Calculated properties

- amorphous SiO2 with 4.1 OH per nm², (1-ethyl-1,4-cyclohexadiene)(ethylbenzene)ruthenium adsorbed on a full inhibitor layer of trimethoxy(propyl)silane (bound by Si(nPr)(OMe)3 + H* → SiC5H13O2* + CH4O; 2.8 per nm²), 1.45 nm² cell: transition-state theory on HSE06-D3(BJ)//r2SCAN+rVV10 (remark: not checked against measurements; one patch of a glass that a learned potential made; the slab has a lower form; with estimated vibrations) log10[k$_{des}$,mol (s⁻¹)] at 150 °C 11.9
- TiN (100), bare, trimethylindium adsorbed on a full inhibitor layer of butanethiol (bound by BuSH → C4H9S* + ½ H2; 5.6 per nm²), 1.78 nm² cell: transition-state theory on optB88-vdW//r2SCAN+rVV10 (remark: not checked against measurements; its electronic state is in doubt; the reference layer relaxed to a lower form; with estimated vibrations) log10[k$_{des}$,mol (s⁻¹)] at 150 °C 11.8, log10[k$_{des}$,mol (s⁻¹)] at 250 °C 12.7
- clean tungsten (110) surface, (cyclopentadienyl)trimethoxohafnium adsorbed on a full inhibitor layer of aniline (bound by aniline → C6H6N* + ½ H2; 2.7 per nm²), less one molecule per cell,, 1.48 nm² cell: transition-state theory on rev-vdW-DF2//r2SCAN+rVV10 (remark: not checked against measurements; with estimated vibrations) log10[k$_{des}$,mol (s⁻¹)] at 150 °C 12.5
- clean copper (111) surface, tetrakis(dimethylamido)hafnium adsorbed on a full inhibitor layer of butyltrihydroxysilane (bound by Si(nBu)(OH)3 → SiC4H11O3* + ½ H2; 5.4 per nm²), 1.48 nm² cell: transition-state theory on optB88-vdW//r2SCAN+rVV10 (remark: not checked against measurements; the reference layer relaxed to a lower form; with estimated vibrations) log10[k$_{des}$,mol (s⁻¹)] at 150 °C 11.9
- non-crystalline HfO$_2$ with 6.7 surface OH groups per square nanometer, HfCl4 adsorbed on a full inhibitor layer of butanoic acid (bound by nPrCOOH + OH* → C4H7O2* + H2O; 5.0 per nm²), 1.19 nm² cell: transition-state theory on optB88-vdW//r2SCAN+rVV10 (remark: not checked against measurements; one patch of a glass that a learned potential made; with estimated vibrations) log10[k$_{des}$,mol (s⁻¹)] at 150 °C 10.3, log10[k$_{des}$,mol (s⁻¹)] at 250 °C 11.5, log10[k$_{des}$,mol (s⁻¹)] at 350 °C 12.3
- β-Si$_3$N$_4$(0001) terminated with 6.0 Cl/nm² and 6.0 NH/nm², tetrakis(dimethylamido)hafnium adsorbed, 1.50 nm² cell: transition-state theory on HSE06-D3(BJ)//r2SCAN+rVV10 (remark: not checked against measurements) log10[k$_{des}$,mol (s⁻¹)] at 150 °C 12.2
- bare Ru(0001), tetrakis(dimethylamido)hafnium adsorbed on a full inhibitor layer of butyltrihydroxysilane (bound by Si(nBu)(OH)3 → SiC4H11O3* + ½ H2; 5.1 per nm²), less one molecule per cell,, 1.57 nm² cell: transition-state theory on r2SCAN+rVV10 (remark: not checked against measurements; the reference layer relaxed to a lower form; with estimated vibrations) log10[k$_{des}$,mol (s⁻¹)] at 150 °C 12.9
- Si(100)-(2×1):H with one H per dimer atom, bis(acetylacetonato)dicarbonylruthenium adsorbed, 2.36 nm² cell: transition-state theory on optB88-vdW//r2SCAN+rVV10 (remark: not checked against measurements) log10[k$_{des}$,mol (s⁻¹)] at 150 °C 10.6, log10[k$_{des}$,mol (s⁻¹)] at 250 °C 12.2